Simulation summary

[PBEsol] Mg2SnGe2O8 [C2/m]: V/N = 11.0 A^3/atom
[PET-OMat-S (machine-learned potential)] La3NPBi [P21/m]: V/N = 31.4 A^3/atom
[r²SCAN+SOC] Hf6CN2 [P-31m]: V/N = 15.7 A^3/atom
[PET-OMat-S (machine-learned potential)] Mg-Sc-Sn compound MgSc2Sn2 [P4/mbm]: V/N = 23.6 A^3/atom
[HSE06] Ti2VNb2Cr2 [C2/m]: V/N = 14.9 A^3/atom
[SevenNet-0 (machine-learned potential)] CuAgSrBaO4 [Pmmm]: V/N = 15.6 A^3/atom
[PBEsol] Cs-Rb-Tl-Bi compound CsRbTlBi [Imm2]: V/N = 43.0 A^3/atom
[PBEsol] barium palladium zinc antimonide (BaPdZnSb2) [P4/nmm]: V/N = 24.4 A^3/atom
[PBEsol] Ca2O2Cl3 [C2/m]: V/N = 21.7 A^3/atom
[PET-MAD-S 1.6 (machine-learned potential)] Hg2AgBSe4 [I-4]: V/N = 24.1 A^3/atom
[MACE-MPA-0 (machine-learned potential)] indium bismuth antimonide (In2BiSb) [P4mm]: V/N = 31.4 A^3/atom
[r²SCAN+D3(BJ)] BaAgF6 [C2/m]: V/N = 14.7 A^3/atom
[PET-OMat-S (machine-learned potential)] Ti-Au-Cu compound TiAuCu2 [Fm-3m]: V/N = 14.2 A^3/atom
[MACE-MPA-0 (machine-learned potential)] strontium vanadium cobalt phosphide (SrVCoP2) [I-4m2]: V/N = 18.0 A^3/atom
[r²SCAN+rVV10] Sr2Ca2SbBiO [I4mm]: V/N = 27.8 A^3/atom
[PBEsol] IrCoSb2P2 [Pc]: V/N = 17.2 A^3/atom
[r²SCAN+D3(BJ)] SiGe3S8 [P1]: V/N = 23.9 A^3/atom
[r2SCAN] rhodium zinc antimonide (Rh4Zn3Sb) [I4/mmm]: V/N = 14.1 A^3/atom
[SevenNet-0 (machine-learned potential)] Ta4V2MnCo5 [Amm2]: V/N = 13.4 A^3/atom
[PBEsol] YScAsTe [R3m]: V/N = 24.0 A^3/atom
[PBEsol] scandium silver selenide (ScAgSe2) [P-421m]: V/N = 21.0 A^3/atom
[HSE06] Pd2K4TeSe3 [Cm]: V/N = 29.7 A^3/atom
[rVV10] iridium tin selenide (IrSnSe4) [C2/m]: V/N = 24.4 A^3/atom
[MACE-MPA-0 (machine-learned potential)] silver bismuth telluride (Ag5BiTe6) [C2/m]: V/N = 26.9 A^3/atom